| compound | case | functional | remark | result |
|---|---|---|---|---|
| vacancy-compensated, anion-doped Pca2₁ HfO2 with C on 1.56% of anion sites and 1.56% of O sites empty | zero stress, Hf32CO62 supercell, single domain, axis 1 ∥ long axis, axis 3 ∥ P (fluorite reference) | r²SCAN+rVV10 | not checked against measurements | piezoelectric charge constant d33 -1.3 pm/V; piezoelectric charge constant d31 -2.6 pm/V; piezoelectric charge constant d32 -1.5 pm/V; piezoelectric charge constant d15 -1.9 pm/V; piezoelectric charge constant d24 7.8 pm/V; d33,f piezo coefficient of a clamped thin film (c-axis direction) -2.56 pm/V |
| w-ZnS:Cd with Cd at 16.7% of cation sites | fully relaxed, single Zn40Cd8S48 SQS, single domain | DFT (PBEsol) | not checked against measurements | piezoelectric charge constant d33 2.8 pm/V; piezoelectric charge constant d31 -1.7 pm/V; piezoelectric charge constant d15 -4.6 pm/V; d33,f piezo coefficient of a clamped thin film (c-axis direction) 1.65 pm/V |
| wurtzite ZnO with Li on 16.7% of the cation sites and Ga on 16.7% of the cation sites | stress-free, one quasi-random Zn32Li8Ga8O48 cell, single domain | DFT-LDA | the same calculation in r2SCAN+rVV10 missed its lab check | piezoelectric charge constant d33 13.1 pm/V; piezoelectric charge constant d31 -6.2 pm/V; piezoelectric charge constant d15 -13.5 pm/V; d33,f piezo coefficient of a clamped thin film (c-axis direction) 7.00 pm/V |
| polar Pca2₁ phase of HfO2 with 3.12 cat.% Ba and 3.12 cat.% W | no applied stress, random alloy modelled by one Hf30BaWO64 SQS, single-domain, axis convention: 1 the longest axis, 3 parallel to P on the fluorite-referenced branch | DFT (PBEsol) | not checked against measurements | piezoelectric charge constant d33 -2.4 pm/V; piezoelectric charge constant d31 -5.6 pm/V; piezoelectric charge constant d32 -1.1 pm/V; piezoelectric charge constant d15 -3.3 pm/V; piezoelectric charge constant d24 8.8 pm/V; d33,f piezo coefficient of a clamped thin film (c-axis direction) -4.45 pm/V |
| Pca21 Al:ZrO2 (12.5% Al on the cation sublattice, 3.12% compensating V_O on the O sublattice, dopants filling adjacent (001) cation planes in sequence) | zero stress, Zr28Al4O62 supercell, single domain, axis 1 ∥ long axis, axis 3 ∥ P (fluorite reference) | r²SCAN+rVV10 | not checked against measurements; the polar phase is strongly distorted; uncertain, as one strain is very soft | piezoelectric charge constant d33 -1.5 pm/V; piezoelectric charge constant d31 -3.2 pm/V; piezoelectric charge constant d32 -2.9 pm/V; piezoelectric charge constant d15 -3.9 pm/V; piezoelectric charge constant d24 17.1 pm/V |
| polar orthorhombic (Pca21) Hf0.5Zr0.5O2 with Gd on 6.25% of the cation sites, Si on 3.12% of the cation sites and compensating vacancies on 1.56% of the O sites | stress-free, one quasi-random Zr15Hf14Gd2SiO63 cell, single domain, axis 1 the long one and 3 along the polarization as counted from fluorite | DFT-LDA | not checked against measurements | piezoelectric charge constant d33 -1.6 pm/V; piezoelectric charge constant d31 0.6 pm/V; piezoelectric charge constant d32 -2.4 pm/V; piezoelectric charge constant d15 3.2 pm/V; piezoelectric charge constant d24 12.9 pm/V; d33,f piezo coefficient of a clamped thin film (c-axis direction) -2.24 pm/V |
| polar orthorhombic (Pca21) HfO2 with Si on 6.25% of the cation sites and Ti on 6.25% of the cation sites | stress-free, one quasi-random Hf28Si2Ti2O64 cell, single domain, axis 1 the long one and 3 along the polarization as counted from fluorite | DFT (PBEsol) | not checked against measurements; the polar phase is strongly distorted; uncertain, as one strain is very soft | piezoelectric charge constant d33 -8.2 pm/V; piezoelectric charge constant d31 -16.2 pm/V; piezoelectric charge constant d32 4.3 pm/V; piezoelectric charge constant d15 -18.4 pm/V; piezoelectric charge constant d24 14.5 pm/V |
| polar Pca2₁ phase of HfO2 with 3.12 cat.% Mg and 3.12 cat.% Mo | no applied stress, random alloy modelled by one Hf30MgMoO64 SQS, single-domain, axis convention: 1 the longest axis, 3 parallel to P on the fluorite-referenced branch | r2SCAN meta-GGA | not checked against measurements | piezoelectric charge constant d33 -1.7 pm/V; piezoelectric charge constant d31 -6.7 pm/V; piezoelectric charge constant d32 -1.7 pm/V; piezoelectric charge constant d15 -4.8 pm/V; piezoelectric charge constant d24 7.0 pm/V; d33,f piezo coefficient of a clamped thin film (c-axis direction) -3.73 pm/V |